| formula | space group | functional | average imaginary part of the interband relative permittivity (800–2500 nm) |
|---|---|---|---|
| Sn₄Ag₃MgSr₂ | P4̄m2 | r2SCAN | 24 |
| InNbTaC | P3̄m1 | r2SCAN | 26 |
| Al₃WSc₂ | P6₃/mmc | r2SCAN | 36 |
| BiSr | C2/m | r²SCAN+rVV10 | 5.4 |
| VMo2Si | Ama2 | r2SCAN | 46 |
| Ag6ZnSb | P-1 | r2SCAN | 41 |
| SnV₂C | R3̄m | r2SCAN | 42 |
| Be₈Os₃Ti | P3m1 | r2SCAN | 36 |
| Zn₂Pt₅Ba₅ | C2/m | r2SCAN | 23 |
| Zn₄CuRhLa₂ | Amm2 | r2SCAN | 34 |
| CoTaAs | P6̄2m | r2SCAN | 34 |
| CaY4Zn5 | P4/mmm | r2SCAN | 20 |
| SrIr2Al9 | P6/mmm | r2SCAN | 12 |
| Ni₉Sc₅Si₇ | P6̄ | r2SCAN | 37 |
| SnInY₄N₂ | P6̄m2 | r2SCAN | 26 |
| NdNiP | P63/mmc | r2SCAN | 20 |